Calculated properties

## CdHgAsBr (Pmma)
r2SCAN+D4 results
calculated density: 6.28 g/cc
E_hull (compound itself excluded from the hull): 11 meV/atom

## WPb3O6 (R3)
r2SCAN results
calculated density: 9.41 g/cc
E_hull (compound itself excluded from the hull): 58 meV/atom
atomization energy per atom: 5.04 eV per atom

## potassium hexafluororhenate(IV) (K2ReF6) (Fm-3m)
r2SCAN results
calculated density: 4.32 g/cc
E_hull (compound itself excluded from the hull): 41 meV/atom
atomization energy per atom: 4.35 eV per atom

## ZnGdCsTe3 (Cmcm)
r2SCAN results
calculated density: 5.46 g/cc
E_hull (compound itself excluded from the hull): -21 meV/atom
atomization energy per atom: 3.47 eV per atom
experiment: density = 5.679 g/cm³ (orthorhombic, 153 K, calculated from X-ray cell)

## Rb2CoI4 (Fd-3m)
r2SCAN+U results
calculated density: 3.72 g/cc
E_hull (compound itself excluded from the hull): 78 meV/atom
experiment: Rb2CoI4 (Sr2GeS4 type, P21/m): density = 4.02 g/cm³ (single crystal, measured density)

## CrAcO3 (Pm-3m)
r2SCAN+U results
calculated density: 8.88 g/cc
E_hull (compound itself excluded from the hull): -164 meV/atom

## Ca3Bi2 (Cmc21)
r2SCAN+rVV10 results
calculated density: 5.24 g/cc
atomization energy per atom: 3.35 eV per atom

## C4O2S4 (P21/c)
r2SCAN+D4 results
calculated density: 2.06 g/cc
E_hull (compound itself excluded from the hull): 271 meV/atom

## Ba3AsAt3 (P21/m)
r2SCAN results
calculated density: 5.38 g/cc
E_hull (compound itself excluded from the hull): 8 meV/atom

## IrMnP (P4/nmm)
r2SCAN results
calculated density: 10.65 g/cc
E_hull (compound itself excluded from the hull): 169 meV/atom
atomization energy per atom: 5.04 eV per atom
Fermi-level density of states: 0.58 per eV per atom

## Sm3SnC (Pm-3m)
r2SCAN results
calculated density: 7.65 g/cc
E_hull (compound itself excluded from the hull): -72 meV/atom
Fermi-level density of states: 0.39 per eV per atom

## Mn3KO6 (P21/c)
r2SCAN+U results
calculated density: 3.55 g/cc
E_hull (compound itself excluded from the hull): 18 meV/atom

## IrZr3 (I-42m)
PBE results
calculated density: 9.28 g/cc
E_hull (compound itself excluded from the hull): -26 meV/atom
atomization energy per atom: 7.01 eV per atom
Fermi-level density of states: 1.22 per eV per atom

## silver antimony selenide (AgSbSe2) (R-3m)
r2SCAN+rVV10 results
calculated density: 6.87 g/cc
E_hull (compound itself excluded from the hull): 11 meV/atom
atomization energy per atom: 3.06 eV per atom
experiment: density = 6.6 g/cm³ (rhombohedral)

## lithium gallate (LiGaO2) (P41212)
r2SCAN results
calculated density: 4.05 g/cc
E_hull (compound itself excluded from the hull): 17 meV/atom
atomization energy per atom: 4.72 eV per atom
experiment: LiGaO2 (orthorhombic, class 2mm, Pna21): density = 4.19 g/cm³

## InCuCs2Cl6 (P-6m2)
r2SCAN+rVV10 results
calculated density: 4.00 g/cc
E_hull (compound itself excluded from the hull): 44 meV/atom
atomization energy per atom: 3.31 eV per atom

## NiLaLi2O4 (I-42m)
r2SCAN+U results
calculated density: 4.99 g/cc
E_hull (compound itself excluded from the hull): 102 meV/atom

## CrW2B6 (Cmcm), spin-paired calculation
PBE results
calculated density: 9.75 g/cc
atomization energy per atom: 6.80 eV per atom
Fermi-level density of states: 0.12 per eV per atom

## Ti3InN (Cmcm)
r2SCAN results
calculated density: 6.04 g/cc
atomization energy per atom: 5.25 eV per atom
Fermi-level density of states: 0.66 per eV per atom
experiment: Ti3InN (cubic, Pm-3m): density = 6.15 g/cm³ (X-ray density)

## PtCs2Te2 (Immm)
r2SCAN+rVV10 results
calculated density: 6.33 g/cc
E_hull (compound itself excluded from the hull): -48 meV/atom
atomization energy per atom: 3.50 eV per atom

## ZnMn3O4 (P-43m)
r2SCAN+U results
calculated density: 4.74 g/cc
E_hull (compound itself excluded from the hull): 18 meV/atom

## MgZrF6 (R-3)
r2SCAN results
calculated density: 3.13 g/cc
atomization energy per atom: 5.55 eV per atom

## RbKTe (P4/nmm)
r2SCAN+rVV10 results
calculated density: 3.23 g/cc
E_hull (compound itself excluded from the hull): 33 meV/atom
atomization energy per atom: 2.61 eV per atom

## KBiPtHfO6 (R3)
r2SCAN+rVV10 results
calculated density: 9.08 g/cc
E_hull (compound itself excluded from the hull): 43 meV/atom
atomization energy per atom: 5.31 eV per atom

## cobalt manganite (CoMn2O4) (Fddd)
r2SCAN+U results
calculated density: 5.07 g/cc
E_hull (compound itself excluded from the hull): -29 meV/atom

## CuYGe (P63/mmc)
r2SCAN results
calculated density: 6.52 g/cc
E_hull (compound itself excluded from the hull): -60 meV/atom
atomization energy per atom: 4.73 eV per atom
Fermi-level density of states: 0.31 per eV per atom

## magnesium indium sulfide (MgIn2S4) (P-3m1)
r2SCAN+rVV10 results
calculated density: 3.83 g/cc
E_hull (compound itself excluded from the hull): 37 meV/atom
atomization energy per atom: 3.79 eV per atom
experiment: MgIn2S4 (spinel, Fd-3m): density = 4.132 g/cm³ (X-ray density)

## LiNa2PO4 (Pna21)
r2SCAN results
calculated density: 2.58 g/cc
E_hull (compound itself excluded from the hull): 12 meV/atom
atomization energy per atom: 4.75 eV per atom

## C15 Rh2Y
PBE results
calculated density: 9.11 g/cc
E_hull (compound itself excluded from the hull): -84 meV/atom
atomization energy per atom: 5.95 eV per atom
Fermi-level density of states: 0.51 per eV per atom

## SnHgAg2S4 (P-42c)
r2SCAN+rVV10 results
calculated density: 5.66 g/cc
E_hull (compound itself excluded from the hull): 17 meV/atom
atomization energy per atom: 3.15 eV per atom
experiment: SnHgAg2S4 (orthorhombic): density = 5.774 g/cm³ (calculated from lattice parameters, X-ray)

## GeSi3As (P-3m1)
r2SCAN+rVV10 results
calculated density: 3.57 g/cc
E_hull (compound itself excluded from the hull): 39 meV/atom
atomization energy per atom: 4.32 eV per atom

## TcCuAc2O6 (P21/c)
r2SCAN+rVV10 results
calculated density: 9.19 g/cc
E_hull (compound itself excluded from the hull): -30 meV/atom
atomization energy per atom: 6.19 eV per atom